Relaxed structures from a DFT study of Co on B's site in Al7BN8 (Cm)

They can include metastable forms and reference structures, such as a clean host or a free molecule. Learned potentials proposed many of the starting structures, and made any amorphous part.

A periodic cell (Al105B14CoN120, charge +2), relaxed in r2SCAN:
240
Lattice="9.7746 -9.1373 5.2844 -9.7746 -9.1373 -5.2844 4.8652 -9.1373 -10.5552" pbc="T T T"
N -1.795 -19.799 -13.151
Al -4.871 -16.681 -13.172
N -1.795 -16.749 -13.151
Al 0.068 -22.874 -13.139
Al 0.068 -13.675 -13.139
N 0.818 -21.344 -12.28
Co -2.343 -18.274 -12.299
N 0.621 -18.274 -12.269
N -4.236 -15.223 -12.273
N 0.818 -15.205 -12.28
Al -2.409 -15.134 -12.239
N 2.97 -21.327 -10.673
N 2.97 -15.222 -10.673
N -1.915 -12.178 -10.681
Al 4.871 -21.321 -10.55
Al -4.91 -15.223 -10.553
Al 4.871 -15.227 -10.55
Al -0.015 -12.175 -10.555
N 3.124 -24.37 -10.529
Al 0.128 -21.334 -10.523
N -1.863 -18.274 -10.538
Al 0.075 -18.274 -10.511
N 3.113 -18.274 -10.527
N -1.756 -15.225 -10.531
Al 0.128 -15.214 -10.523
N 3.124 -12.178 -10.529
Al 2.469 -10.689 -9.652
N 5.492 -25.912 -9.636
Al 2.483 -22.882 -9.638
N 5.49 -22.821 -9.63
N 0.616 -19.788 -9.622
Al 2.506 -19.776 -9.63
N 5.481 -19.824 -9.631
N 0.616 -16.761 -9.622
Al 2.506 -16.773 -9.63
N -4.279 -16.722 -9.629
Al -2.413 -16.655 -9.573
N 5.481 -16.725 -9.631
N -4.274 -13.735 -9.641
Al -2.395 -13.718 -9.634
N 0.602 -13.67 -9.629
Al 2.483 -13.666 -9.638
N 5.49 -13.728 -9.63
N 0.598 -10.682 -9.632
N 5.492 -10.637 -9.636
Al 4.943 -22.838 -7.856
Al 4.95 -19.783 -7.851
Al 9.834 -19.804 -7.851
Al 4.95 -16.767 -7.851
Al 9.834 -16.746 -7.851
Al -4.816 -13.695 -7.862
Al 4.943 -13.711 -7.856
Al -4.813 -10.673 -7.866
Al 4.903 -10.73 -7.887
Al 0.061 -10.647 -7.855
N 3.032 -22.972 -7.794
N 7.924 -22.692 -7.804
N 7.914 -19.92 -7.796
Al 0.08 -19.812 -7.838
N 3.034 -19.674 -7.79
N 3.034 -16.875 -7.79
Al 0.08 -16.738 -7.838
N -1.841 -16.622 -7.774
N 7.914 -16.629 -7.796
N 7.924 -13.857 -7.804
N -1.849 -13.832 -7.796
Al 0.069 -13.714 -7.849
N 3.032 -13.578 -7.794
N -6.731 -10.79 -7.806
N 3.02 -10.785 -7.8
N -1.853 -10.534 -7.801
N 3.02 -7.49 -7.8
N 0.657 -21.326 -6.985
Al 2.496 -21.322 -6.973
N 5.703 -21.317 -7.009
B 7.329 -21.295 -6.989
N 10.423 -21.311 -6.984
N 0.821 -18.275 -7.009
B 2.453 -18.275 -6.988
N 5.539 -18.275 -6.989
Al 7.376 -18.275 -6.976
N 10.585 -18.275 -7.006
B 7.329 -15.254 -6.989
N -4.064 -15.227 -7.014
B -2.436 -15.216 -6.979
N 0.657 -15.223 -6.986
Al 2.497 -15.228 -6.973
N 5.703 -15.232 -7.009
N 10.423 -15.237 -6.984
Al 7.366 -12.277 -6.955
B -7.317 -12.191 -7.022
N -4.226 -12.185 -7.002
Al -2.387 -12.181 -6.984
N 0.817 -12.18 -7.01
B 2.438 -12.191 -6.989
N 5.538 -12.188 -6.989
N -4.066 -9.137 -7.024
B -2.435 -9.137 -7.007
N 0.65 -9.137 -6.99
Al 2.483 -9.137 -6.98
N 5.61 -9.137 -7.005
N 2.978 -18.274 -5.396
N 12.741 -18.274 -5.388
N -1.906 -15.228 -5.394
N 7.86 -15.233 -5.397
N -6.779 -12.202 -5.421
N 2.972 -12.178 -5.396
N -1.908 -9.137 -5.405
N 2.972 -6.096 -5.396
N 3.136 -21.324 -5.251
Al 5.01 -21.318 -5.251
Al 4.877 -18.274 -5.274
N 8.014 -18.274 -5.253
Al 9.887 -18.274 -5.252
Al -0.006 -15.228 -5.27
N 3.136 -15.224 -5.251
Al 5.01 -15.23 -5.251
Al 9.759 -15.236 -5.27
Al -4.878 -12.195 -5.29
N -1.749 -12.189 -5.259
Al 0.125 -12.186 -5.254
Al 4.864 -12.188 -5.269
N -6.627 -9.137 -5.265
Al -4.742 -9.137 -5.272
Al -0.01 -9.137 -5.277
Al 0.125 -6.088 -5.254
Al 0.13 -18.275 -5.248
N 8.018 -12.186 -5.246
N 3.115 -9.137 -5.249
Al 4.966 -9.137 -5.185
Al -7.285 -10.656 -4.461
Al -7.285 -7.617 -4.461
N 0.615 -19.824 -4.355
Al 2.495 -19.831 -4.368
N 5.496 -19.771 -4.357
Al 7.375 -19.76 -4.36
Al -2.389 -16.785 -4.36
N 5.496 -16.777 -4.357
Al 7.375 -16.789 -4.36
N 0.615 -16.725 -4.355
Al 2.496 -16.717 -4.368
Al 12.244 -16.722 -4.368
N -4.268 -13.682 -4.358
Al -2.386 -13.675 -4.363
N 0.612 -13.73 -4.354
Al 2.489 -13.739 -4.364
N 5.5 -13.676 -4.356
N -4.259 -10.688 -4.376
Al -2.369 -10.694 -4.381
N 0.599 -10.634 -4.353
Al 2.475 -10.633 -4.357
N -4.259 -7.586 -4.376
Al -2.37 -7.58 -4.381
N 0.599 -7.64 -4.353
Al 2.475 -7.64 -4.357
N 0.612 -4.544 -4.354
Al 2.489 -4.535 -4.364
N 10.372 -16.73 -4.348
Al 7.38 -13.694 -4.35
N 10.376 -13.741 -4.344
Al 7.361 -10.756 -4.29
N 5.496 -10.689 -4.345
Al 0.077 -16.764 -2.579
Al 9.836 -16.764 -2.57
Al 4.962 -16.737 -2.581
Al 0.076 -13.693 -2.578
Al 4.958 -13.715 -2.577
Al 9.843 -13.698 -2.565
Al -4.7 -10.687 -2.595
Al 0.07 -10.672 -2.573
Al 4.947 -10.651 -2.557
Al -4.7 -7.587 -2.595
Al 0.07 -7.602 -2.573
Al 4.947 -7.621 -2.557
Al 0.076 -4.581 -2.578
N -1.839 -16.879 -2.517
N 7.922 -16.877 -2.516
N 3.043 -16.621 -2.521
N 3.04 -13.826 -2.523
N -1.84 -13.582 -2.516
N 7.925 -13.579 -2.511
N -1.859 -10.787 -2.52
N 7.933 -10.789 -2.49
N 3.035 -10.533 -2.521
N 3.035 -7.741 -2.521
N -1.859 -7.487 -2.52
N -1.84 -4.692 -2.516
N 3.041 -4.447 -2.523
N 0.669 -18.274 -1.709
Al 2.509 -18.274 -1.724
Al -2.377 -15.234 -1.702
N 0.829 -15.228 -1.737
B 2.457 -15.22 -1.738
N 5.549 -15.226 -1.718
Al 7.388 -15.23 -1.699
N 10.591 -15.232 -1.725
B 12.213 -15.221 -1.705
B -2.413 -12.202 -1.71
N 0.659 -12.182 -1.712
Al 2.499 -12.181 -1.702
N 5.71 -12.184 -1.73
B 7.339 -12.195 -1.695
Al -2.368 -9.137 -1.7
N 0.816 -9.137 -1.733
B 2.45 -9.137 -1.714
N 5.546 -9.137 -1.711
Al 7.387 -9.137 -1.68
B -2.413 -6.071 -1.71
N 0.659 -6.092 -1.712
Al 2.499 -6.093 -1.702
Al -2.377 -3.04 -1.702
N 0.829 -3.046 -1.737
N 2.995 -15.209 -0.136
N 7.868 -12.183 -0.11
N 2.982 -9.137 -0.122
Al 0.129 -15.219 0.012
Al 4.897 -15.216 -0.005
N 8.025 -15.222 0.026
N 3.142 -12.176 0.021
Al 5.019 -12.179 0.028
Al 9.769 -12.184 0.014
Al 0.135 -9.137 0.027
Al 4.883 -9.137 0.009
N 8.028 -9.137 0.037
N 3.142 -6.098 0.021
Al 5.019 -6.095 0.028
Al 0.129 -3.055 0.012
Al 2.504 -13.66 0.906
N 5.506 -13.729 0.926
Al 7.388 -13.736 0.921
Al 2.499 -10.688 0.913
N 5.504 -10.633 0.926
Al 7.385 -10.626 0.924
Al 2.499 -7.586 0.913
N 5.504 -7.641 0.926
Al 2.504 -4.614 0.906
Al 9.851 -10.647 2.705
N 7.936 -10.533 2.767
B 7.348 -9.137 3.562
Al 9.766 -9.137 5.28

A periodic cell (Al105B14CoN120, charge -2, atomic moments summing to 1.9 μB), relaxed in r2SCAN:
240
Lattice="9.7746 -9.1373 5.2844 -9.7746 -9.1373 -5.2844 4.8652 -9.1373 -10.5552" pbc="T T T"
N -1.722 -20.073 -13.302
N -1.721 -16.469 -13.297
Al 0.04 -22.85 -13.122
Al -4.871 -16.714 -13.145
Al 0.035 -13.702 -13.12
Co -2.351 -18.34 -12.352
N 0.847 -21.339 -12.276
N 0.581 -18.275 -12.271
N -4.252 -15.207 -12.274
Al -2.405 -15.164 -12.264
N 0.849 -15.21 -12.275
N 2.988 -21.321 -10.671
N 2.989 -15.226 -10.67
N -1.918 -12.171 -10.666
Al -4.908 -15.233 -10.562
Al -0.023 -12.184 -10.553
N 3.119 -24.354 -10.538
Al 0.111 -21.313 -10.533
Al 4.876 -21.323 -10.547
Al -0.029 -18.271 -10.496
N 3.116 -18.273 -10.535
N -1.765 -15.217 -10.523
Al 0.112 -15.234 -10.533
Al 4.876 -15.225 -10.547
N 3.118 -12.194 -10.539
Al 4.869 -9.137 -10.534
N -1.829 -18.27 -10.249
N 5.475 -25.899 -9.643
Al 2.482 -22.865 -9.642
N 5.493 -22.817 -9.629
N 0.635 -19.792 -9.622
Al 2.493 -19.771 -9.641
N 5.482 -19.818 -9.629
N 0.637 -16.753 -9.621
Al 2.493 -16.776 -9.64
N -4.308 -16.715 -9.622
Al -2.419 -16.698 -9.59
N 5.482 -16.73 -9.63
N -4.283 -13.729 -9.64
Al -2.401 -13.73 -9.638
N 0.602 -13.679 -9.634
Al 2.481 -13.683 -9.643
N 5.494 -13.731 -9.63
N 0.595 -10.686 -9.641
Al 2.472 -10.707 -9.645
N 5.476 -10.651 -9.645
Al 4.94 -22.843 -7.853
Al 0.051 -19.817 -7.86
Al 0.049 -16.73 -7.86
Al -4.813 -13.694 -7.861
Al 0.059 -13.72 -7.856
Al 4.938 -13.705 -7.855
Al -4.814 -10.667 -7.86
Al 4.903 -10.696 -7.863
Al 0.092 -10.641 -7.851
N 3.023 -22.944 -7.805
N 7.895 -22.622 -7.763
N 7.913 -19.897 -7.796
Al 4.942 -19.781 -7.849
Al 9.826 -19.806 -7.846
N 3.029 -19.665 -7.794
N 3.03 -16.883 -7.793
Al 4.943 -16.767 -7.849
Al 9.827 -16.744 -7.846
N 7.914 -16.649 -7.796
N 7.898 -13.924 -7.767
N -1.853 -13.821 -7.794
N 3.023 -13.604 -7.805
N 2.979 -10.853 -7.811
N -6.732 -10.779 -7.815
N -1.836 -10.529 -7.797
N 2.979 -7.42 -7.81
N -1.87 -16.567 -7.735
N 0.646 -21.319 -6.983
Al 2.487 -21.313 -6.979
N 5.687 -21.305 -7.012
B 7.335 -21.312 -7.008
N 10.416 -21.319 -6.987
N 0.801 -18.273 -7.016
B 2.442 -18.274 -7.002
N 5.534 -18.274 -6.985
Al 7.375 -18.274 -6.971
N 10.582 -18.275 -7.004
N -4.077 -15.223 -7
B -2.431 -15.239 -6.978
N 0.647 -15.229 -6.983
Al 2.487 -15.236 -6.98
N 5.688 -15.242 -7.013
B 7.336 -15.237 -7.008
N 10.418 -15.231 -6.987
Al 7.369 -12.256 -6.984
B -7.308 -12.204 -7.005
N -4.222 -12.18 -7.002
Al -2.38 -12.177 -6.98
N 0.798 -12.193 -7.01
B 2.429 -12.176 -7.017
N 5.523 -12.204 -6.992
N -4.055 -9.136 -7.02
B -2.414 -9.136 -7
N 0.713 -9.136 -6.997
Al 2.601 -9.137 -6.974
N 5.247 -9.137 -7.026
N -6.79 -12.208 -5.48
N 2.97 -18.273 -5.399
N 12.737 -18.274 -5.38
N -1.915 -15.217 -5.365
N 7.857 -15.237 -5.383
N 2.964 -12.181 -5.398
N -1.859 -9.136 -5.418
N 2.963 -6.09 -5.397
N 3.13 -21.316 -5.255
Al 5.01 -21.317 -5.254
Al 0.118 -18.274 -5.256
Al 4.873 -18.273 -5.27
Al -0.016 -15.226 -5.268
N 3.131 -15.232 -5.255
Al 5.01 -15.229 -5.254
Al 9.753 -15.226 -5.268
Al -4.889 -12.168 -5.282
N -1.744 -12.19 -5.254
Al 0.127 -12.189 -5.253
Al 4.868 -12.177 -5.278
N -6.629 -9.138 -5.26
Al -4.743 -9.136 -5.255
Al 0.038 -9.136 -5.287
Al 0.127 -6.083 -5.253
N 8.013 -18.273 -5.247
Al 9.888 -18.274 -5.247
N 8.008 -12.19 -5.242
N 3.072 -9.136 -5.189
Al 4.965 -9.135 -5.243
N 0.605 -19.82 -4.355
Al 2.489 -19.827 -4.364
N 5.497 -19.769 -4.354
Al 7.381 -19.763 -4.353
Al -2.394 -16.782 -4.357
N 5.497 -16.777 -4.354
Al 7.381 -16.783 -4.353
N 0.606 -16.727 -4.355
Al 2.49 -16.72 -4.363
N 10.37 -16.724 -4.357
Al 12.248 -16.703 -4.36
Al -2.402 -13.661 -4.353
N 0.616 -13.733 -4.353
Al 2.496 -13.734 -4.373
N 5.492 -13.681 -4.355
Al 7.374 -13.679 -4.355
N 10.377 -13.73 -4.351
Al -7.276 -10.677 -4.415
N -4.208 -10.679 -4.394
Al -2.352 -10.68 -4.382
Al -7.275 -7.602 -4.401
N -4.209 -7.596 -4.391
Al -2.354 -7.592 -4.38
N 0.615 -4.539 -4.354
Al 2.495 -4.539 -4.372
N -4.289 -13.671 -4.348
N 5.467 -10.694 -4.338
Al 7.357 -10.708 -4.303
N 0.599 -10.644 -4.344
Al 2.478 -10.635 -4.345
N 0.599 -7.628 -4.344
Al 2.478 -7.637 -4.345
Al 0.076 -16.762 -2.572
Al 9.866 -16.769 -2.566
Al 4.96 -16.741 -2.575
Al 0.076 -13.692 -2.579
Al 4.96 -13.716 -2.576
Al 9.833 -13.691 -2.572
Al -4.774 -10.703 -2.62
Al 0.064 -10.668 -2.568
Al 4.947 -10.651 -2.566
Al -4.784 -7.572 -2.617
Al 0.065 -7.605 -2.568
Al 4.948 -7.621 -2.566
Al 0.076 -4.582 -2.579
N -1.844 -16.878 -2.514
N 7.938 -16.879 -2.512
N 3.043 -16.631 -2.53
N 3.042 -13.813 -2.536
N -1.835 -13.581 -2.52
N 7.921 -13.587 -2.511
N -1.847 -10.774 -2.518
N 7.906 -10.841 -2.453
N 3.032 -10.534 -2.499
N 3.033 -7.739 -2.499
N -1.846 -7.5 -2.517
N -1.836 -4.692 -2.52
N 3.043 -4.46 -2.536
N 0.66 -18.274 -1.707
Al 2.505 -18.273 -1.701
Al -2.382 -15.224 -1.705
N 0.82 -15.222 -1.743
B 2.466 -15.207 -1.717
N 5.551 -15.229 -1.716
Al 7.393 -15.231 -1.695
N 10.572 -15.216 -1.726
B 12.203 -15.235 -1.733
B -2.423 -12.194 -1.705
N 0.661 -12.181 -1.71
Al 2.502 -12.183 -1.695
N 5.697 -12.187 -1.716
B 7.342 -12.17 -1.694
Al -2.422 -9.136 -1.699
N 0.824 -9.136 -1.73
B 2.454 -9.136 -1.709
N 5.541 -9.136 -1.707
Al 7.384 -9.135 -1.705
B -2.424 -6.079 -1.705
N 0.662 -6.092 -1.71
Al 2.503 -6.09 -1.696
N 0.821 -3.052 -1.744
Al -2.383 -3.05 -1.706
N 2.983 -15.205 -0.193
N 7.859 -12.193 -0.083
N 2.985 -9.137 -0.111
Al 0.133 -15.221 0.018
Al 4.883 -15.245 0.005
N 8.03 -15.22 0.031
N 3.132 -12.183 0.034
Al 5.009 -12.189 0.035
Al 9.759 -12.185 0.016
Al 0.126 -9.137 0.021
Al 4.885 -9.137 0.009
N 8.014 -9.136 0.033
N 3.133 -6.092 0.033
Al 5.01 -6.086 0.035
Al 0.13 -3.053 0.017
Al 2.51 -13.686 0.929
N 5.484 -13.741 0.938
Al 7.371 -13.748 0.931
Al 2.499 -10.688 0.922
N 5.499 -10.636 0.93
Al 7.381 -10.629 0.927
Al 2.499 -7.586 0.921
N 5.499 -7.638 0.93
Al 2.51 -4.59 0.925
Al 9.85 -10.649 2.713
N 7.93 -10.533 2.771
B 7.348 -9.137 3.579

A periodic cell (Al105B14CoN120, charge -1, atomic moments summing to 2.8 μB), relaxed in r2SCAN:
240
Lattice="9.7746 -9.1373 5.2844 -9.7746 -9.1373 -5.2844 4.8652 -9.1373 -10.5552" pbc="T T T"
N -1.751 -19.988 -13.255
N -1.751 -16.561 -13.255
Al 0.046 -22.859 -13.127
Al -4.885 -16.717 -13.148
Al 0.046 -13.69 -13.127
N 0.832 -21.34 -12.28
Co -2.385 -18.275 -12.308
N 0.587 -18.274 -12.27
N -4.248 -15.22 -12.275
Al -2.401 -15.159 -12.271
N 0.832 -15.209 -12.28
N 2.978 -21.325 -10.671
N 2.978 -15.224 -10.671
N -1.922 -12.177 -10.672
Al -4.906 -15.234 -10.559
Al -0.025 -12.185 -10.554
N 3.116 -24.361 -10.536
Al 0.11 -21.317 -10.534
Al 4.871 -21.322 -10.549
Al -0.005 -18.274 -10.496
N 3.111 -18.274 -10.534
N -1.77 -15.228 -10.53
Al 0.11 -15.232 -10.533
Al 4.871 -15.227 -10.549
N 3.116 -12.188 -10.535
Al 4.869 -9.137 -10.543
N -1.84 -18.274 -10.337
N 5.479 -25.904 -9.637
Al 2.477 -22.873 -9.643
N 5.487 -22.819 -9.63
N 0.628 -19.794 -9.619
Al 2.493 -19.773 -9.637
N 5.48 -19.82 -9.629
N 0.628 -16.755 -9.619
Al 2.493 -16.776 -9.637
N -4.298 -16.724 -9.624
Al -2.409 -16.701 -9.579
N 5.48 -16.729 -9.629
N -4.283 -13.733 -9.638
Al -2.402 -13.735 -9.64
N 0.596 -13.681 -9.634
Al 2.476 -13.677 -9.642
N 5.488 -13.73 -9.63
N 0.59 -10.686 -9.64
Al 2.467 -10.7 -9.649
N 5.48 -10.645 -9.638
Al 4.94 -22.847 -7.852
Al 0.061 -19.817 -7.85
Al 0.061 -16.733 -7.85
Al -4.819 -13.698 -7.86
Al 0.058 -13.722 -7.855
Al 4.94 -13.702 -7.852
Al -4.817 -10.671 -7.859
Al 4.891 -10.695 -7.864
Al 0.073 -10.646 -7.855
N 3.022 -22.958 -7.802
N 7.903 -22.646 -7.779
N 7.911 -19.907 -7.793
Al 4.944 -19.784 -7.848
Al 9.827 -19.807 -7.847
N 3.03 -19.669 -7.791
N 3.031 -16.881 -7.791
Al 4.944 -16.766 -7.848
Al 9.827 -16.743 -7.847
N 7.911 -16.643 -7.794
N 7.903 -13.904 -7.78
N -1.856 -13.827 -7.794
N 3.022 -13.592 -7.802
N -6.734 -10.785 -7.809
N 2.981 -10.824 -7.808
N -1.848 -10.533 -7.799
N 2.98 -7.451 -7.808
N -1.859 -16.588 -7.745
N 0.651 -21.323 -6.982
Al 2.491 -21.318 -6.977
N 5.691 -21.312 -7.009
B 7.331 -21.309 -7.001
N 10.418 -21.317 -6.984
N 0.808 -18.275 -7.012
B 2.443 -18.275 -6.994
N 5.531 -18.275 -6.985
Al 7.37 -18.275 -6.971
N 10.58 -18.275 -7.005
N -4.075 -15.226 -7.004
B -2.435 -15.233 -6.978
N 0.651 -15.227 -6.982
Al 2.491 -15.232 -6.977
N 5.691 -15.237 -7.009
B 7.332 -15.241 -7.002
N 10.418 -15.233 -6.985
Al 7.374 -12.253 -6.988
B -7.315 -12.201 -7.008
N -4.229 -12.186 -7.001
Al -2.388 -12.181 -6.981
N 0.8 -12.19 -7.012
B 2.428 -12.181 -7.008
N 5.527 -12.192 -6.991
N -4.063 -9.137 -7.021
B -2.427 -9.137 -6.999
N 0.672 -9.138 -6.997
Al 2.532 -9.138 -6.975
N 5.359 -9.137 -7.018
N -6.791 -12.209 -5.459
N 2.971 -18.275 -5.395
N 12.738 -18.275 -5.386
N -1.914 -15.221 -5.376
N 7.853 -15.235 -5.388
N 2.966 -12.18 -5.401
N -1.883 -9.137 -5.41
N 2.965 -6.094 -5.4
N 3.13 -21.319 -5.253
Al 5.008 -21.32 -5.251
Al 0.121 -18.275 -5.252
Al 4.872 -18.274 -5.27
Al -0.014 -15.228 -5.269
N 3.13 -15.23 -5.253
Al 5.009 -15.229 -5.251
Al 9.75 -15.227 -5.27
Al -4.89 -12.177 -5.285
N -1.752 -12.19 -5.256
Al 0.121 -12.19 -5.255
Al 4.869 -12.177 -5.275
N -6.635 -9.137 -5.254
Al -4.75 -9.137 -5.261
Al 0.013 -9.138 -5.282
Al 0.121 -6.085 -5.256
N 8.008 -18.275 -5.247
Al 9.883 -18.275 -5.25
N 8.005 -12.184 -5.247
N 3.072 -9.137 -5.213
Al 4.949 -9.137 -5.232
N 0.608 -19.822 -4.354
Al 2.49 -19.83 -4.363
N 5.492 -19.771 -4.352
Al 7.374 -19.765 -4.355
Al -2.393 -16.783 -4.359
N 5.493 -16.778 -4.352
Al 7.374 -16.784 -4.355
N 0.608 -16.728 -4.354
Al 2.49 -16.719 -4.363
N 10.365 -16.726 -4.356
Al 12.242 -16.712 -4.365
N -4.285 -13.674 -4.351
Al -2.4 -13.668 -4.356
N 0.612 -13.733 -4.355
Al 2.491 -13.734 -4.371
N 5.491 -13.679 -4.354
Al 7.373 -13.677 -4.357
N 10.37 -13.731 -4.35
Al -7.271 -10.678 -4.414
N -4.23 -10.683 -4.391
Al -2.366 -10.686 -4.378
Al -7.272 -7.597 -4.414
N -4.23 -7.591 -4.391
Al -2.367 -7.588 -4.378
N 0.611 -4.542 -4.355
Al 2.491 -4.54 -4.37
N 5.477 -10.688 -4.34
Al 7.366 -10.711 -4.295
N 0.593 -10.643 -4.348
Al 2.472 -10.637 -4.349
N 0.593 -7.632 -4.349
Al 2.472 -7.638 -4.349
Al 0.075 -16.763 -2.573
Al 9.848 -16.766 -2.57
Al 4.958 -16.74 -2.574
Al 0.074 -13.693 -2.579
Al 4.956 -13.713 -2.576
Al 9.832 -13.691 -2.571
Al -4.774 -10.698 -2.614
Al 0.061 -10.671 -2.57
Al 4.946 -10.65 -2.565
Al -4.775 -7.576 -2.614
Al 0.061 -7.604 -2.57
Al 4.945 -7.624 -2.564
Al 0.074 -4.582 -2.579
N -1.843 -16.878 -2.516
N 7.927 -16.879 -2.514
N 3.04 -16.627 -2.525
N 3.038 -13.819 -2.533
N -1.84 -13.582 -2.519
N 7.918 -13.585 -2.51
N -1.854 -10.78 -2.516
N 7.916 -10.825 -2.461
N 3.03 -10.534 -2.507
N 3.03 -7.74 -2.507
N -1.854 -7.494 -2.516
N -1.84 -4.693 -2.519
N 3.038 -4.455 -2.532
N 0.664 -18.275 -1.709
Al 2.507 -18.275 -1.7
Al -2.382 -15.228 -1.705
N 0.82 -15.224 -1.739
B 2.46 -15.211 -1.723
N 5.546 -15.226 -1.717
Al 7.386 -15.231 -1.697
N 10.574 -15.222 -1.729
B 12.202 -15.231 -1.723
B -2.427 -12.196 -1.708
N 0.659 -12.182 -1.711
Al 2.5 -12.182 -1.698
N 5.699 -12.185 -1.72
B 7.339 -12.179 -1.694
Al -2.415 -9.137 -1.7
N 0.817 -9.137 -1.73
B 2.447 -9.137 -1.712
N 5.541 -9.137 -1.705
Al 7.384 -9.138 -1.691
B -2.427 -6.079 -1.708
N 0.659 -6.093 -1.711
Al 2.499 -6.092 -1.698
N 0.82 -3.051 -1.739
Al -2.382 -3.047 -1.705
N 2.983 -15.203 -0.174
N 7.861 -12.191 -0.092
N 2.98 -9.137 -0.115
Al 0.128 -15.223 0.019
Al 4.884 -15.234 0
N 8.023 -15.222 0.028
N 3.135 -12.178 0.029
Al 5.011 -12.185 0.034
Al 9.76 -12.184 0.016
Al 0.124 -9.137 0.024
Al 4.88 -9.138 0.011
N 8.019 -9.138 0.038
N 3.135 -6.097 0.029
Al 5.012 -6.09 0.034
Al 0.128 -3.051 0.019
Al 2.504 -13.672 0.919
N 5.489 -13.738 0.933
Al 7.375 -13.744 0.928
Al 2.497 -10.689 0.919
N 5.5 -10.635 0.931
Al 7.382 -10.629 0.926
Al 2.497 -7.587 0.919
N 5.5 -7.64 0.931
Al 2.505 -4.604 0.918
Al 9.85 -10.649 2.711
N 7.932 -10.534 2.769
B 7.346 -9.137 3.572
